Calculated properties

Q: What does PET-OMat-S (machine-learned potential) give for a Co dopant on a Pd site (Co<sub>Pd</sub>) in PtPdSi (I-4m2) (1 in 8)?
A: The substitution energy is 0.42 eV.

Task: estimate the SevenNet-l3i5 (machine-learned potential) result for an In dopant on a Ge site (In<sub>Ge</sub>) in ScGeSbTe<sub>4</sub> (R3m) (1 in 4) (remark: doubtful: it includes the strain energy of another functional's geometry).
Answer: substitution energy -0.43 eV

Q: What does optB86b-vdW give for a Te dopant on an As site (Te<sub>As</sub>) in Tl<sub>3</sub>AsS<sub>3</sub> (R3m) (1 in 4) (remark: doubtful: it includes the strain energy of another functional's geometry)?
A: The substitution energy is 1.21 eV.

Task: estimate the MACE-MPA-0 (machine-learned potential) result for an Al dopant on a Ge site (Al<sub>Ge</sub>) (site 5 of 15) in ordered Sn<sub>0.0625</sub>Ge<sub>0.9375</sub> (P3m1) (1 in 45).
Answer: substitution energy 0.22 eV

Task: estimate the PET-OMat-S (machine-learned potential) result for an Al dopant on a Si site (Al<sub>Si</sub>) (next to 4 Sn) in ordered Si<sub>0.5</sub>Sn<sub>0.25</sub>Ge<sub>0.25</sub> (Pmm2) (1 in 12).
Answer: substitution energy 0.30 eV

Q: What does PET-OMat-S (machine-learned potential) give for B substituting for C in Ti2AlC MAX phase (P63/mmc) (1 in 8)?
A: The substitution energy is 1.43 eV.

Task: estimate the rVV10 result for V substituting for Ta in TaWO4 (P-6m2) (1 in 4).
Answer: substitution energy -0.03 eV

Task: estimate the PET-OMat-S (machine-learned potential) result for a Ga dopant on a Co site (Ga<sub>Co</sub>) in Co<sub>2</sub>Pd (P-3m1) (1 in 18).
Answer: substitution energy -0.78 eV

Q: What does DFT (r2SCAN) give for a Mg dopant on an Ag site (Mg<sub>Ag</sub>) in Na<sub>3</sub>AgIn<sub>2</sub> (Fd-3m) (1 in 4)?
A: The substitution energy is 0.05 eV.

Task: estimate the DFT (PBE) result for P substituting for S in Au2S (Pn-3m) (1 in 8).
Answer: substitution energy 1.08 eV

Task: estimate the DFT (PBE) result for a Bi dopant on a Sb site (Bi<sub>Sb</sub>) in cuprostibite (Cu<sub>2</sub>Sb) (1 in 8).
Answer: substitution energy 0.34 eV

Q: What does DFT (PBE) give for a Cl dopant on a Se site (Cl<sub>Se</sub>) (next to 3 Pt) in SnPtSe<sub>4</sub> (P-3m1) (1 in 16) (remark: doubtful: it includes the strain energy of another functional's geometry)?
A: The substitution energy is 0.42 eV.

Q: What does DFT (PBEsol) give for a Si dopant on a Sb site (Si<sub>Sb</sub>) (5-fold site) in SrCu<sub>2</sub>Sb<sub>2</sub> (Cmme) (1 in 12)?
A: The substitution energy is 0.33 eV.

Task: estimate the PW91 result for a Bi dopant on a Sn site (Bi<sub>Sn</sub>) in LiNbO3-type MnSnO<sub>3</sub> (1 in 8) (remark: doubtful: it includes the strain energy of another functional's geometry).
Answer: substitution energy 1.35 eV

Task: estimate the PET-OMat-S (machine-learned potential) result for a Ti dopant on a Sb site (Ti<sub>Sb</sub>) (site 2 of 2) in GeBi<sub>2</sub>Sb<sub>2</sub>Te<sub>7</sub> (P3m1) (1 in 6) (remark: doubtful: it includes the strain energy of another functional's geometry).
Answer: substitution energy -1.13 eV

Q: What does revPBE give for a P dopant on a N site (P<sub>N</sub>) in CuAu-ordered Ga<sub>0.5</sub>Al<sub>0.5</sub>N (1 in 16) (remark: doubtful: it includes the strain energy of another functional's geometry)?
A: The substitution energy is 2.80 eV.